Computed values

Within r2SCAN, Li2Zr3N4 (R-3m) is found to have a contrast of the reflectance between polarisations at 633 nm of 10 points and a redness a* less yellowness b* of -39.

rosiaite (PbSb2O6) was studied in r2SCAN+rVV10, where its magnetic moment equals 0.00 μB per atom.

monoclinic AgVO3 (No. 6) was studied in r2SCAN+U, where its static dielectric constant equals 17.0.

rhombohedral TiGeCl6 (2-1-16) (No. 146) was studied in r2SCAN+rVV10, where its surface energy equals 0.21 J/m².

orthorhombic Cu2Pt4SiB2S10 (No. 53) was studied in r2SCAN, where its shear modulus equals 40 GPa and its Young's modulus equals 106 GPa.

Within r2SCAN+rVV10, rhombohedral MgPdO3 (11-20) (No. 161) is found to have an ionization energy of 6.61 eV.

Within r2SCAN+rVV10, Cd3ZnSe4 (P-43m) is found to have a density of 5.57 g/cm³, an energy above competing phases of 9 meV/atom and a cohesive energy of 2.80 eV/atom.

monoclinic HfVN3 (No. 15) was studied in r2SCAN, where its volume equals 11.8 Å³ per atom.

Within r2SCAN+rVV10, the (112) surface of MgAgSb (I-4c2) (remark: may be polar) is found to have a surface energy of 0.81 J/m².

Within r2SCAN+rVV10, the (112) surface of NO2F (Cmc21) (remark: may be polar) is found to have a surface energy of 0.22 J/m².

Within r2SCAN, monoclinic Ti2Ta2O9 (10-1) (No. 12) is found to have a surface energy of 0.78 J/m².

Rb2GaAlSn4 (P21) was studied in Boltzmann equation in r2SCAN, where its share of the lattice thermal conductivity that is tunnelling between modes at 300 K by the Boltzmann equation in r2SCAN equals 15.14 %, its ratio of the best direction's lattice thermal conductivity to the worst's at 300 K by the Boltzmann equation in r2SCAN equals 1.44, its lattice thermal conductivity in its worst direction at 300 K by the Boltzmann equation in r2SCAN equals 0.70 W/(m K), its mean width of the phonons, as a share of their frequency, at 300 K by the Boltzmann equation in r2SCAN equals 3.02 % and its mean lattice thermal conductivity at 300 K by the Boltzmann equation in r2SCAN equals 0.90 W/(m K).

CdZn3Te4 (I-42m) was studied in r2SCAN, where its electronic permittivity by r2SCAN equals 7.80.

orthorhombic HfTiCuGa2Al3 (No. 25) was studied in PBEsol, where its bulk modulus equals 120 GPa.

cubic IrPdIn2 (No. 225) was studied in r2SCAN+rVV10, where its formation energy equals -0.35 eV per atom.

Within r2SCAN, rhombohedral CdAl4P4S (No. 160) (temperature: 300) is found to have a lattice thermal conductivity in its best direction at 300 K by the Boltzmann equation in r2SCAN of 28.73 W/(m K), a mean lattice thermal conductivity with one isotope of each element at 300 K by the Boltzmann equation in r2SCAN of 21.73 W/(m K), a share of the heat-carrying phonons' scattering that is by four-phonon collisions at 300 K by the Boltzmann equation in r2SCAN of 10.5 %, a free path beyond which half of the heat is carried at 300 K by the Boltzmann equation in r2SCAN of 59.9 nm, a lattice thermal conductivity along a at 300 K by the Boltzmann equation in r2SCAN of 28.73 W/(m K) and a lattice thermal conductivity along b at 300 K by the Boltzmann equation in r2SCAN of 28.73 W/(m K).